Relaxed structures from a DFT study of a neutral O atom on C's site in H-covered 3C-SiC(001)-2×1

They can include metastable forms and reference structures, such as a clean host or a free molecule. Learned potentials proposed many of the starting structures, and made any amorphous part.

A slab (C111H32OSi112), relaxed in r2SCAN+rVV10 with the first 48 atoms held:
256
Lattice="12.311 0 0 0 12.311 0 0 0 30" pbc="T T F"
H 0.355 1.539 6
H 2.723 1.539 6
H 6.511 1.539 6
H 8.878 1.539 6
H 0.355 4.617 6
H 2.723 4.617 6
H 6.511 4.617 6
H 8.878 4.617 6
H 0.355 7.694 6
H 2.723 7.694 6
H 6.511 7.694 6
H 8.878 7.694 6
H 0.355 10.772 6
H 2.723 10.772 6
H 6.511 10.772 6
H 8.878 10.772 6
C 0.739 1.539 7.01
C 2.339 1.539 7.01
C 6.894 1.539 7.01
C 8.494 1.539 7.01
C 0.739 4.617 7.01
C 2.339 4.617 7.01
C 6.894 4.617 7.01
C 8.494 4.617 7.01
C 0.739 7.694 7.01
C 2.339 7.694 7.01
C 6.894 7.694 7.01
C 8.494 7.694 7.01
C 0.739 10.772 7.01
C 2.339 10.772 7.01
C 6.894 10.772 7.01
C 8.494 10.772 7.01
Si 0 0 7.913
Si 3.078 0 7.913
Si 6.156 0 7.913
Si 9.233 0 7.913
Si 0 3.078 7.913
Si 3.078 3.078 7.913
Si 6.156 3.078 7.913
Si 9.233 3.078 7.913
Si 0 6.156 7.913
Si 3.078 6.156 7.913
Si 6.156 6.156 7.913
Si 9.233 6.156 7.913
Si 0 9.233 7.913
Si 3.078 9.233 7.913
Si 6.156 9.233 7.913
Si 9.233 9.233 7.913
C 4.617 0 8.926
C 10.772 0 8.926
C 4.617 3.078 8.926
C 10.772 3.078 8.927
C 4.617 6.156 8.926
C 10.772 6.156 8.926
C 4.617 9.233 8.926
C 10.772 9.233 8.927
C 1.536 0 9.146
C 7.696 0 9.147
C 1.538 3.077 9.145
C 7.696 3.077 9.145
C 1.538 6.156 9.147
C 7.695 6.156 9.147
C 1.538 9.234 9.145
C 7.696 9.234 9.145
Si 4.618 1.538 10.099
Si 10.772 1.538 10.099
Si 4.617 4.618 10.1
Si 10.772 4.618 10.099
Si 4.617 7.693 10.1
Si 10.772 7.693 10.099
Si 4.618 10.773 10.099
Si 10.772 10.773 10.099
Si 1.538 1.539 10.155
Si 7.695 1.54 10.156
Si 1.538 4.615 10.155
Si 7.695 4.615 10.156
Si 1.538 7.696 10.155
Si 7.695 7.696 10.156
Si 1.538 10.772 10.155
Si 7.695 10.771 10.156
C 3.106 1.537 11.209
C 6.128 1.539 11.213
C 9.265 1.539 11.214
C 12.28 1.539 11.214
C 3.105 4.614 11.209
C 6.129 4.615 11.212
C 9.263 4.617 11.214
C 12.28 4.616 11.213
C 3.105 7.697 11.209
C 6.129 7.696 11.212
C 9.263 7.694 11.214
C 12.28 7.695 11.213
C 3.106 10.774 11.209
C 6.128 10.772 11.213
C 9.265 10.772 11.214
C 12.28 10.772 11.214
Si 3.103 0 12.296
Si 6.137 0 12.298
Si 9.257 0 12.299
Si 12.292 0 12.298
Si 3.096 3.075 12.292
Si 6.134 3.079 12.298
Si 9.254 3.079 12.298
Si 12.29 3.079 12.299
Si 3.099 6.156 12.288
Si 6.132 6.156 12.292
Si 9.255 6.156 12.297
Si 12.29 6.156 12.296
Si 3.096 9.236 12.292
Si 6.134 9.232 12.298
Si 9.254 9.232 12.298
Si 12.29 9.232 12.299
C 1.543 0 13.372
C 4.621 0 13.405
C 7.699 0 13.376
C 10.775 0 13.407
C 1.538 3.076 13.368
C 4.612 3.075 13.399
C 7.698 3.079 13.374
C 10.769 3.082 13.414
C 1.539 6.156 13.371
C 4.615 6.156 13.387
C 7.695 6.156 13.377
C 10.771 6.156 13.405
C 1.538 9.235 13.368
C 4.612 9.236 13.399
C 7.698 9.232 13.374
C 10.769 9.229 13.414
Si 1.545 1.541 14.469
Si 4.62 1.539 14.478
Si 7.698 1.544 14.472
Si 10.779 1.538 14.482
Si 1.538 4.61 14.465
Si 4.602 4.626 14.47
Si 7.698 4.612 14.469
Si 10.777 4.627 14.486
Si 1.538 7.701 14.465
Si 4.602 7.685 14.47
Si 7.698 7.699 14.469
Si 10.777 7.684 14.486
Si 1.545 10.77 14.469
Si 4.62 10.772 14.478
Si 7.698 10.767 14.472
Si 10.779 10.773 14.482
C 6.159 4.583 15.54
C 6.159 7.728 15.54
C 0.005 1.539 15.567
C 3.087 1.537 15.565
C 6.16 1.538 15.567
C 9.243 1.54 15.569
C 0 4.617 15.567
C 3.071 4.606 15.559
C 9.227 4.631 15.59
C 0 7.694 15.567
C 3.071 7.705 15.559
C 9.227 7.68 15.59
C 0.005 10.772 15.567
C 3.087 10.774 15.565
C 6.16 10.773 15.567
C 9.242 10.771 15.569
Si 5.791 6.156 16.409
Si 3.099 0 16.648
Si 6.146 0 16.648
Si 0.005 3.078 16.65
Si 3.09 3.076 16.644
Si 6.155 3.075 16.644
Si 9.258 3.074 16.649
Si 0.007 6.156 16.647
Si 3.091 6.156 16.624
Si 9.349 6.156 16.633
Si 0.005 9.233 16.65
Si 3.09 9.235 16.644
Si 6.155 9.236 16.644
Si 9.258 9.237 16.649
Si 9.257 0 16.652
Si 12.309 0 16.651
C 1.548 0 17.716
C 7.703 0 17.715
C 1.55 3.078 17.719
C 7.71 3.105 17.71
C 1.546 6.156 17.714
C 1.55 9.233 17.719
C 7.71 9.206 17.71
C 4.625 0 17.769
C 10.782 0 17.77
C 4.628 3.082 17.763
C 10.785 3.08 17.77
C 4.583 6.156 17.796
C 10.799 6.156 17.784
C 4.629 9.229 17.763
C 10.785 9.232 17.77
O 7.942 6.156 17.867
Si 1.55 1.54 18.782
Si 7.706 1.546 18.782
Si 1.559 4.616 18.78
Si 7.745 4.574 18.817
Si 1.559 7.695 18.78
Si 7.745 7.737 18.817
Si 1.55 10.772 18.782
Si 7.706 10.765 18.782
Si 4.624 1.539 18.87
Si 10.788 1.537 18.875
Si 4.625 4.618 18.869
Si 10.807 4.613 18.882
Si 4.625 7.693 18.869
Si 10.807 7.698 18.882
Si 4.624 10.772 18.87
Si 10.788 10.774 18.875
C 0.032 1.539 19.922
C 3.07 1.539 19.919
C 6.186 1.545 19.915
C 9.226 1.541 19.917
C 0.045 4.616 19.926
C 3.08 4.614 19.926
C 6.214 4.644 19.877
C 9.246 4.621 19.928
C 0.045 7.695 19.926
C 3.08 7.697 19.926
C 6.214 7.667 19.877
C 9.246 7.69 19.928
C 0.032 10.772 19.922
C 3.07 10.772 19.919
C 6.186 10.766 19.915
C 9.226 10.77 19.917
Si 6.515 0 20.949
Si 6.527 3.091 20.93
Si 6.528 6.156 20.949
Si 6.527 9.22 20.93
Si 0.362 0 20.957
Si 2.743 0 20.954
Si 8.895 0 20.95
Si 0.366 3.075 20.961
Si 2.744 3.074 20.959
Si 8.904 3.073 20.959
Si 0.372 6.156 20.96
Si 2.751 6.156 20.958
Si 8.912 6.156 20.973
Si 0.366 9.236 20.961
Si 2.744 9.237 20.959
Si 8.904 9.238 20.959
H 5.779 3.155 22.212
H 5.782 6.156 22.23
H 5.779 9.156 22.212
H 3.455 0 22.258
H 5.804 0 22.253
H 9.604 0 22.255
H 11.962 0 22.262
H 3.46 3.069 22.261
H 9.62 3.079 22.261
H 11.956 3.078 22.26
H 3.457 6.156 22.265
H 9.624 6.156 22.274
H 11.969 6.156 22.263
H 3.46 9.242 22.261
H 9.62 9.232 22.261
H 11.956 9.233 22.26

A slab (C111H32OSi112), relaxed in r2SCAN+rVV10 with the first 48 atoms held:
256
Lattice="12.311 0 0 0 12.311 0 0 0 30" pbc="T T F"
H 0.355 1.539 6
H 2.723 1.539 6
H 6.511 1.539 6
H 8.878 1.539 6
H 0.355 4.617 6
H 2.723 4.617 6
H 6.511 4.617 6
H 8.878 4.617 6
H 0.355 7.694 6
H 2.723 7.694 6
H 6.511 7.694 6
H 8.878 7.694 6
H 0.355 10.772 6
H 2.723 10.772 6
H 6.511 10.772 6
H 8.878 10.772 6
C 0.739 1.539 7.01
C 2.339 1.539 7.01
C 6.894 1.539 7.01
C 8.494 1.539 7.01
C 0.739 4.617 7.01
C 2.339 4.617 7.01
C 6.894 4.617 7.01
C 8.494 4.617 7.01
C 0.739 7.694 7.01
C 2.339 7.694 7.01
C 6.894 7.694 7.01
C 8.494 7.694 7.01
C 0.739 10.772 7.01
C 2.339 10.772 7.01
C 6.894 10.772 7.01
C 8.494 10.772 7.01
Si 0 0 7.913
Si 3.078 0 7.913
Si 6.156 0 7.913
Si 9.233 0 7.913
Si 0 3.078 7.913
Si 3.078 3.078 7.913
Si 6.156 3.078 7.913
Si 9.233 3.078 7.913
Si 0 6.156 7.913
Si 3.078 6.156 7.913
Si 6.156 6.156 7.913
Si 9.233 6.156 7.913
Si 0 9.233 7.913
Si 3.078 9.233 7.913
Si 6.156 9.233 7.913
Si 9.233 9.233 7.913
C 4.617 0 8.926
C 10.772 0 8.926
C 4.617 3.078 8.926
C 10.772 3.078 8.926
C 4.617 6.155 8.926
C 10.772 6.155 8.926
C 4.617 9.233 8.926
C 10.772 9.233 8.926
C 1.539 0 9.147
C 7.694 0 9.147
C 1.539 3.078 9.145
C 7.694 3.077 9.145
C 1.539 6.155 9.147
C 7.694 6.155 9.147
C 1.539 9.233 9.145
C 7.694 9.234 9.145
Si 4.617 1.538 10.099
Si 10.772 1.538 10.099
Si 4.617 4.618 10.099
Si 10.772 4.618 10.099
Si 4.617 7.693 10.099
Si 10.772 7.693 10.099
Si 4.617 10.773 10.099
Si 10.772 10.773 10.099
Si 1.539 1.54 10.156
Si 7.694 1.54 10.156
Si 1.539 4.615 10.155
Si 7.694 4.615 10.155
Si 1.539 7.696 10.155
Si 7.694 7.696 10.155
Si 1.539 10.771 10.156
Si 7.694 10.771 10.156
C 3.108 1.539 11.212
C 6.126 1.539 11.213
C 9.262 1.539 11.213
C 12.281 1.539 11.212
C 3.107 4.616 11.212
C 6.127 4.616 11.213
C 9.262 4.616 11.213
C 12.282 4.616 11.212
C 3.107 7.695 11.212
C 6.127 7.695 11.213
C 9.262 7.695 11.213
C 12.282 7.695 11.212
C 3.108 10.772 11.212
C 6.126 10.772 11.213
C 9.263 10.772 11.213
C 12.281 10.772 11.212
Si 3.1 0 12.297
Si 6.134 0 12.298
Si 9.255 0 12.298
Si 12.289 0 12.297
Si 3.097 3.077 12.296
Si 6.136 3.078 12.297
Si 9.253 3.078 12.297
Si 12.292 3.077 12.296
Si 3.099 6.155 12.293
Si 6.133 6.155 12.293
Si 9.256 6.155 12.293
Si 12.29 6.155 12.293
Si 3.097 9.234 12.296
Si 6.136 9.233 12.296
Si 9.253 9.233 12.297
Si 12.292 9.234 12.296
C 1.539 0 13.371
C 4.617 0 13.404
C 7.694 0 13.374
C 10.772 0 13.404
C 1.539 3.077 13.37
C 4.618 3.078 13.407
C 7.694 3.079 13.373
C 10.771 3.079 13.407
C 1.539 6.155 13.371
C 4.617 6.155 13.399
C 7.694 6.155 13.375
C 10.771 6.155 13.399
C 1.539 9.234 13.37
C 4.618 9.232 13.407
C 7.694 9.232 13.373
C 10.771 9.232 13.407
Si 1.539 1.54 14.468
Si 4.615 1.536 14.479
Si 7.694 1.543 14.471
Si 10.774 1.536 14.479
Si 1.539 4.611 14.465
Si 4.609 4.625 14.476
Si 7.694 4.611 14.464
Si 10.779 4.625 14.476
Si 1.539 7.7 14.465
Si 4.609 7.686 14.476
Si 7.694 7.7 14.464
Si 10.779 7.686 14.476
Si 1.539 10.77 14.468
Si 4.615 10.775 14.479
Si 7.694 10.768 14.471
Si 10.774 10.775 14.479
C 3.08 1.538 15.564
C 6.153 1.538 15.565
C 9.236 1.538 15.565
C 12.309 1.538 15.564
C -0.001 4.614 15.562
C 3.078 4.614 15.562
C 6.161 4.615 15.568
C 9.227 4.615 15.568
C -0.001 7.696 15.562
C 3.078 7.697 15.562
C 6.161 7.696 15.568
C 9.227 7.696 15.568
C 3.08 10.773 15.564
C 6.153 10.773 15.565
C 9.236 10.773 15.565
C 12.309 10.773 15.564
Si 3.09 0 16.648
Si 6.139 0 16.649
Si 9.25 0 16.649
Si 12.299 0 16.648
Si 3.083 3.076 16.645
Si 6.145 3.071 16.643
Si 9.244 3.071 16.643
Si 12.306 3.076 16.645
Si 3.082 6.155 16.636
Si 5.987 6.155 16.558
Si 9.401 6.155 16.558
Si 12.306 6.155 16.636
Si 3.083 9.235 16.645
Si 6.145 9.239 16.642
Si 9.244 9.239 16.642
Si 12.306 9.235 16.645
C 1.539 0 17.713
C 7.694 -0.001 17.712
C 1.539 3.077 17.714
C 7.694 3.092 17.703
C 1.539 6.155 17.713
C 1.539 9.233 17.714
C 7.694 9.218 17.702
C 4.616 0 17.768
C 10.773 0 17.768
C 4.618 3.08 17.762
C 10.771 3.08 17.762
C 4.605 6.155 17.779
O 7.696 6.156 17.782
C 10.784 6.155 17.779
C 4.618 9.231 17.762
C 10.771 9.231 17.762
Si 1.539 1.539 18.779
Si 7.694 1.542 18.78
Si 7.695 4.549 18.815
Si 1.539 4.613 18.777
Si 1.539 7.698 18.777
Si 7.695 7.76 18.813
Si 1.539 10.771 18.779
Si 7.694 10.768 18.78
Si 4.613 1.537 18.87
Si 10.776 1.537 18.87
Si 4.606 4.614 18.871
Si 10.783 4.614 18.871
Si 4.606 7.697 18.87
Si 10.783 7.697 18.871
Si 4.613 10.774 18.87
Si 10.776 10.774 18.87
C 0.02 1.539 19.916
C 3.058 1.539 19.916
C 6.175 1.543 19.913
C 9.214 1.543 19.913
C 0.02 4.616 19.919
C 3.058 4.616 19.919
C 6.179 4.632 19.896
C 9.21 4.632 19.897
C 0.02 7.695 19.919
C 3.058 7.695 19.919
C 6.179 7.678 19.895
C 9.21 7.678 19.896
C 0.02 10.771 19.916
C 3.058 10.771 19.916
C 6.174 10.767 19.913
C 9.214 10.767 19.913
Si 6.505 0 20.947
Si 8.884 0 20.947
Si 6.507 3.082 20.94
Si 8.882 3.082 20.941
Si 6.507 9.228 20.94
Si 8.882 9.228 20.94
Si 0.348 0 20.952
Si 2.73 0 20.952
Si 0.35 3.075 20.954
Si 2.728 3.075 20.954
Si 0.349 6.155 20.953
Si 2.729 6.155 20.953
Si 6.504 6.155 20.953
Si 8.885 6.155 20.953
Si 0.35 9.236 20.954
Si 2.728 9.236 20.954
H 5.766 3.116 22.229
H 9.623 3.116 22.23
H 5.772 6.157 22.242
H 9.617 6.156 22.243
H 5.767 9.189 22.229
H 9.622 9.191 22.229
H 3.441 0 22.256
H 5.795 0 22.252
H 9.593 0 22.252
H 11.948 0 22.256
H 3.446 3.076 22.255
H 11.943 3.076 22.255
H 3.438 6.155 22.258
H 11.951 6.155 22.258
H 3.446 9.235 22.255
H 11.942 9.235 22.255

A slab (C111H32OSi112), relaxed in r2SCAN+rVV10 with the first 48 atoms held:
256
Lattice="12.311 0 0 0 12.311 0 0 0 30" pbc="T T F"
H 0.355 1.539 6
H 2.723 1.539 6
H 6.511 1.539 6
H 8.878 1.539 6
H 0.355 4.617 6
H 2.723 4.617 6
H 6.511 4.617 6
H 8.878 4.617 6
H 0.355 7.694 6
H 2.723 7.694 6
H 6.511 7.694 6
H 8.878 7.694 6
H 0.355 10.772 6
H 2.723 10.772 6
H 6.511 10.772 6
H 8.878 10.772 6
C 0.739 1.539 7.01
C 2.339 1.539 7.01
C 6.894 1.539 7.01
C 8.494 1.539 7.01
C 0.739 4.617 7.01
C 2.339 4.617 7.01
C 6.894 4.617 7.01
C 8.494 4.617 7.01
C 0.739 7.694 7.01
C 2.339 7.694 7.01
C 6.894 7.694 7.01
C 8.494 7.694 7.01
C 0.739 10.772 7.01
C 2.339 10.772 7.01
C 6.894 10.772 7.01
C 8.494 10.772 7.01
Si 0 0 7.913
Si 3.078 0 7.913
Si 6.156 0 7.913
Si 9.233 0 7.913
Si 0 3.078 7.913
Si 3.078 3.078 7.913
Si 6.156 3.078 7.913
Si 9.233 3.078 7.913
Si 0 6.156 7.913
Si 3.078 6.156 7.913
Si 6.156 6.156 7.913
Si 9.233 6.156 7.913
Si 0 9.233 7.913
Si 3.078 9.233 7.913
Si 6.156 9.233 7.913
Si 9.233 9.233 7.913
C 4.616 0 8.927
C 4.616 3.078 8.927
C 10.773 3.076 8.922
C 4.616 6.155 8.927
C 10.773 6.157 8.922
C 4.616 9.233 8.927
C 10.773 9.235 8.922
C 10.773 12.309 8.922
C 1.541 0.001 9.148
C 7.691 0 9.147
C 1.54 3.078 9.147
C 7.692 3.077 9.146
C 1.54 6.155 9.147
C 7.692 6.156 9.146
C 1.541 9.233 9.148
C 7.691 9.233 9.147
Si 4.616 1.539 10.097
Si 10.775 1.535 10.091
Si 4.617 4.617 10.096
Si 10.774 4.617 10.088
Si 4.617 7.694 10.097
Si 10.775 7.699 10.091
Si 4.614 10.772 10.099
Si 10.767 10.772 10.097
Si 1.539 1.54 10.157
Si 7.694 1.539 10.155
Si 1.539 4.617 10.155
Si 7.696 4.617 10.151
Si 1.539 7.693 10.157
Si 7.694 7.694 10.155
Si 1.536 10.772 10.156
Si 7.69 10.772 10.156
C 3.111 1.544 11.221
C 6.121 1.54 11.213
C 9.268 1.534 11.203
C 12.281 1.538 11.208
C 3.11 4.617 11.214
C 6.125 4.617 11.217
C 9.267 4.617 11.197
C 12.281 4.617 11.211
C 3.111 7.689 11.221
C 6.121 7.693 11.213
C 9.268 7.699 11.203
C 12.281 7.695 11.208
C 3.104 10.772 11.215
C 6.12 10.772 11.216
C 9.257 10.772 11.212
C 12.276 10.772 11.212
Si 3.092 -0.001 12.301
Si 6.128 0.004 12.302
Si 9.25 0 12.297
Si 12.282 0.002 12.298
Si 3.097 3.088 12.306
Si 6.131 3.073 12.298
Si 9.271 3.081 12.284
Si 12.291 3.073 12.294
Si 3.097 6.145 12.306
Si 6.131 6.16 12.298
Si 9.271 6.152 12.285
Si 12.291 6.161 12.294
Si 3.092 9.234 12.301
Si 6.128 9.229 12.302
Si 9.25 9.234 12.297
Si 12.282 9.232 12.298
C 7.696 3.046 13.341
C 7.696 6.188 13.341
C 1.53 0 13.372
C 4.609 0.002 13.409
C 7.685 0.001 13.373
C 10.764 0 13.404
C 1.537 3.078 13.373
C 4.629 3.092 13.432
C 10.778 3.071 13.4
C 4.629 6.142 13.432
C 1.537 6.155 13.373
C 10.778 6.163 13.4
C 1.53 9.233 13.372
C 4.608 9.231 13.409
C 7.685 9.233 13.373
C 10.764 9.234 13.404
Si 8.004 4.617 14.241
Si 1.523 1.538 14.469
Si 4.604 1.536 14.481
Si 7.681 1.538 14.465
Si 10.767 1.537 14.476
Si 1.525 4.617 14.466
Si 4.527 4.617 14.471
Si 10.774 4.617 14.461
Si 1.523 7.695 14.469
Si 4.604 7.697 14.482
Si 7.681 7.696 14.465
Si 10.767 7.696 14.476
Si 1.527 10.772 14.469
Si 4.602 10.772 14.483
Si 7.687 10.772 14.468
Si 10.759 10.772 14.477
C 3.066 1.541 15.568
C 9.221 1.544 15.561
C 12.296 1.539 15.567
C 6.137 1.568 15.564
C 3.057 4.617 15.581
C 9.258 4.617 15.581
C 12.303 4.617 15.563
C 3.066 7.692 15.568
C 6.137 7.665 15.564
C 9.221 7.689 15.561
C 12.296 7.695 15.567
C 3.066 10.772 15.567
C 6.139 10.772 15.565
C 9.223 10.772 15.564
C 12.295 10.772 15.565
O 5.908 4.617 15.733
Si 9.231 -0.001 16.648
Si 12.28 3.076 16.65
Si 12.28 6.157 16.65
Si 9.231 9.234 16.648
Si 6.127 0.007 16.658
Si 12.284 0.001 16.652
Si 6.093 3.024 16.711
Si 3.055 3.075 16.663
Si 9.229 3.081 16.651
Si 3.055 6.158 16.663
Si 6.093 6.209 16.711
Si 9.229 6.152 16.651
Si 3.07 9.236 16.654
Si 6.127 9.227 16.658
Si 12.284 9.232 16.652
Si 3.069 12.309 16.654
C 1.521 0 17.718
C 7.677 0.002 17.71
C 1.513 3.077 17.723
C 7.658 3.098 17.691
C 7.658 6.136 17.691
C 1.512 6.157 17.723
C 1.521 9.233 17.718
C 7.677 9.231 17.71
C 4.597 0.002 17.769
C 10.755 0.001 17.765
C 4.58 3.079 17.782
C 10.751 3.078 17.765
C 4.58 6.154 17.781
C 10.751 6.156 17.765
C 4.597 9.232 17.769
C 10.755 9.233 17.765
Si 1.513 1.536 18.788
Si 7.661 1.541 18.77
Si 1.515 4.617 18.788
Si 7.674 4.617 18.782
Si 1.513 7.697 18.788
Si 7.661 7.693 18.77
Si 1.521 10.772 18.784
Si 7.678 10.772 18.777
Si 4.59 1.531 18.887
Si 10.752 1.539 18.87
Si 4.582 4.617 18.894
Si 10.747 4.617 18.87
Si 4.59 7.702 18.887
Si 10.752 7.695 18.87
Si 4.595 10.772 18.876
Si 10.753 10.772 18.871
C 3.032 1.538 19.927
C 6.153 1.541 19.919
C 9.185 1.545 19.903
C 12.304 1.538 19.924
C 3.029 4.617 19.932
C 6.152 4.617 19.918
C 9.188 4.617 19.913
C 12.304 4.617 19.921
C 3.032 7.696 19.927
C 6.153 7.692 19.919
C 9.185 7.688 19.903
C 12.304 7.696 19.924
C 3.038 10.772 19.923
C 6.157 10.772 19.914
C 9.194 10.772 19.915
C 12.31 10.772 19.918
Si 8.864 0.004 20.944
Si 8.862 3.078 20.95
Si 8.862 6.155 20.95
Si 8.864 9.229 20.944
Si 6.485 0 20.952
Si 0.32 3.077 20.959
Si 2.701 3.075 20.966
Si 6.482 3.078 20.958
Si 0.32 6.156 20.959
Si 2.701 6.158 20.966
Si 6.482 6.155 20.958
Si 0.323 9.236 20.959
Si 2.705 9.236 20.963
Si 6.485 9.234 20.952
Si 0.323 12.309 20.959
Si 2.705 12.308 20.963
H 9.581 0.019 22.245
H 9.581 3.075 22.249
H 9.581 6.158 22.249
H 9.581 9.214 22.245
H 3.417 -0.001 22.266
H 5.772 0 22.255
H 3.414 3.075 22.269
H 5.766 3.081 22.259
H 11.921 3.079 22.264
H 3.413 6.159 22.269
H 5.766 6.152 22.259
H 11.921 6.155 22.264
H 3.417 9.235 22.266
H 5.772 9.233 22.255
H 11.923 9.24 22.263
H 11.923 12.304 22.263

A slab (C111H32OSi112), relaxed in r2SCAN+rVV10 with the first 48 atoms held:
256
Lattice="12.311 0 0 0 12.311 0 0 0 30" pbc="T T F"
H 0.355 1.539 6
H 2.723 1.539 6
H 6.511 1.539 6
H 8.878 1.539 6
H 0.355 4.617 6
H 2.723 4.617 6
H 6.511 4.617 6
H 8.878 4.617 6
H 0.355 7.694 6
H 2.723 7.694 6
H 6.511 7.694 6
H 8.878 7.694 6
H 0.355 10.772 6
H 2.723 10.772 6
H 6.511 10.772 6
H 8.878 10.772 6
C 0.739 1.539 7.01
C 2.339 1.539 7.01
C 6.894 1.539 7.01
C 8.494 1.539 7.01
C 0.739 4.617 7.01
C 2.339 4.617 7.01
C 6.894 4.617 7.01
C 8.494 4.617 7.01
C 0.739 7.694 7.01
C 2.339 7.694 7.01
C 6.894 7.694 7.01
C 8.494 7.694 7.01
C 0.739 10.772 7.01
C 2.339 10.772 7.01
C 6.894 10.772 7.01
C 8.494 10.772 7.01
Si 0 0 7.913
Si 3.078 0 7.913
Si 6.156 0 7.913
Si 9.233 0 7.913
Si 0 3.078 7.913
Si 3.078 3.078 7.913
Si 6.156 3.078 7.913
Si 9.233 3.078 7.913
Si 0 6.156 7.913
Si 3.078 6.156 7.913
Si 6.156 6.156 7.913
Si 9.233 6.156 7.913
Si 0 9.233 7.913
Si 3.078 9.233 7.913
Si 6.156 9.233 7.913
Si 9.233 9.233 7.913
C 4.62 0 8.929
C 10.773 0 8.931
C 4.615 3.078 8.919
C 10.771 3.083 8.936
C 4.617 6.156 8.92
C 10.77 6.156 8.934
C 4.615 9.233 8.919
C 10.771 9.228 8.936
C 1.54 0 9.149
C 1.537 3.076 9.144
C 7.704 3.077 9.146
C 1.537 9.235 9.144
C 7.704 9.234 9.146
C 7.7 0 9.15
C 1.537 6.156 9.152
C 7.697 6.156 9.155
Si 4.622 1.544 10.097
Si 10.78 1.539 10.103
Si 4.603 4.638 10.105
Si 10.774 4.627 10.11
Si 4.603 7.673 10.105
Si 10.774 7.684 10.11
Si 4.622 10.767 10.097
Si 10.78 10.772 10.103
Si 1.545 1.54 10.156
Si 7.701 1.541 10.158
Si 1.535 4.61 10.156
Si 7.7 4.612 10.156
Si 1.535 7.701 10.156
Si 7.7 7.699 10.156
Si 1.545 10.771 10.156
Si 7.701 10.77 10.158
C 3.116 1.538 11.214
C 6.137 1.538 11.218
C 9.27 1.542 11.221
C 12.289 1.539 11.218
C 3.091 4.602 11.218
C 6.138 4.568 11.19
C 9.25 4.629 11.246
C 12.282 4.616 11.221
C 3.091 7.709 11.218
C 6.138 7.743 11.19
C 9.25 7.682 11.246
C 12.282 7.695 11.221
C 3.116 10.773 11.214
C 6.137 10.773 11.218
C 9.27 10.769 11.221
C 12.289 10.772 11.218
Si 5.768 6.156 12.026
Si 3.111 0 12.298
Si 6.142 0 12.298
Si 9.268 0 12.305
Si 12.303 0 12.302
Si 3.101 3.074 12.298
Si 6.148 3.072 12.3
Si 9.268 3.075 12.307
Si 12.306 3.076 12.303
Si 3.092 6.156 12.275
Si 9.34 6.156 12.295
Si 12.304 6.156 12.3
Si 3.101 9.237 12.298
Si 6.148 9.239 12.3
Si 9.268 9.236 12.307
Si 12.306 9.235 12.303
C 1.552 0 13.377
C 4.629 0 13.407
C 7.708 0 13.378
C 10.786 0 13.411
C 1.55 3.076 13.382
C 4.631 3.081 13.406
C 7.712 3.11 13.382
C 10.786 3.078 13.414
C 1.54 6.156 13.379
C 4.59 6.156 13.425
C 10.793 6.156 13.424
C 1.55 9.235 13.382
C 4.631 9.231 13.406
C 7.712 9.201 13.382
C 10.786 9.233 13.414
O 7.937 6.156 13.556
Si 1.554 1.539 14.477
Si 4.63 1.538 14.482
Si 7.711 1.545 14.485
Si 10.792 1.536 14.489
Si 1.558 4.615 14.474
Si 4.631 4.618 14.481
Si 7.743 4.571 14.534
Si 10.805 4.612 14.496
Si 1.558 7.696 14.474
Si 4.631 7.693 14.481
Si 7.743 7.74 14.534
Si 10.805 7.699 14.496
Si 1.554 10.772 14.477
Si 4.63 10.773 14.482
Si 7.712 10.766 14.485
Si 10.792 10.775 14.489
C 6.188 4.636 15.548
C 6.188 7.675 15.548
C 0.015 1.538 15.574
C 3.098 1.539 15.57
C 6.169 1.541 15.567
C 9.255 1.54 15.573
C 0.022 4.615 15.577
C 3.102 4.616 15.569
C 9.27 4.618 15.584
C 0.022 7.696 15.577
C 3.102 7.695 15.569
C 9.27 7.693 15.584
C 0.015 10.773 15.574
C 3.098 10.772 15.57
C 6.169 10.77 15.567
C 9.255 10.772 15.573
Si 0.007 0 16.661
Si 3.109 0 16.655
Si 6.162 0 16.656
Si 9.266 0 16.661
Si 0.013 3.075 16.661
Si 3.108 3.078 16.654
Si 6.173 3.078 16.65
Si 9.271 3.07 16.669
Si 0.013 6.156 16.661
Si 3.114 6.156 16.652
Si 6.165 6.156 16.66
Si 9.278 6.156 16.676
Si 0.013 9.236 16.661
Si 3.108 9.233 16.654
Si 6.173 9.233 16.65
Si 9.271 9.241 16.669
C 1.56 0 17.722
C 7.713 0 17.72
C 1.563 3.078 17.723
C 7.716 3.08 17.722
C 1.565 6.156 17.721
C 7.718 6.156 17.722
C 1.563 9.233 17.723
C 7.716 9.231 17.722
C 4.638 0 17.771
C 10.792 0 17.778
C 4.643 3.083 17.765
C 10.797 3.076 17.78
C 4.642 6.156 17.77
C 10.8 6.156 17.784
C 4.643 9.228 17.765
C 10.797 9.235 17.78
Si 1.562 1.539 18.789
Si 7.715 1.538 18.79
Si 1.563 4.617 18.789
Si 7.717 4.616 18.793
Si 1.563 7.694 18.789
Si 7.717 7.695 18.793
Si 1.562 10.772 18.789
Si 7.715 10.773 18.79
Si 4.641 1.54 18.878
Si 10.796 1.537 18.889
Si 4.641 4.617 18.881
Si 10.798 4.615 18.891
Si 4.641 7.694 18.881
Si 10.798 7.696 18.891
Si 4.641 10.771 18.878
Si 10.796 10.774 18.889
C 0.044 1.538 19.929
C 3.083 1.54 19.921
C 6.197 1.54 19.924
C 9.234 1.539 19.927
C 0.046 4.616 19.929
C 3.083 4.617 19.924
C 6.198 4.617 19.926
C 9.236 4.616 19.929
C 0.046 7.695 19.929
C 3.083 7.694 19.924
C 6.198 7.694 19.926
C 9.236 7.695 19.929
C 0.044 10.773 19.929
C 3.083 10.771 19.921
C 6.197 10.771 19.924
C 9.234 10.772 19.927
Si 0.376 0 20.965
Si 2.758 0 20.959
Si 6.524 0 20.962
Si 8.905 0 20.964
Si 0.375 3.077 20.966
Si 2.756 3.078 20.961
Si 6.525 3.077 20.963
Si 8.906 3.077 20.965
Si 0.375 6.156 20.966
Si 2.757 6.156 20.961
Si 6.526 6.156 20.964
Si 8.907 6.156 20.966
Si 0.375 9.234 20.966
Si 2.756 9.233 20.961
Si 6.525 9.234 20.963
Si 8.906 9.234 20.965
H 3.472 0 22.261
H 5.812 0 22.265
H 9.619 0 22.267
H 11.979 0 22.271
H 3.471 3.077 22.263
H 5.811 3.078 22.266
H 9.62 3.076 22.268
H 11.975 3.078 22.27
H 3.47 6.156 22.264
H 5.813 6.156 22.267
H 9.62 6.155 22.269
H 11.975 6.156 22.27
H 3.471 9.234 22.263
H 5.811 9.233 22.266
H 9.62 9.235 22.268
H 11.975 9.233 22.27
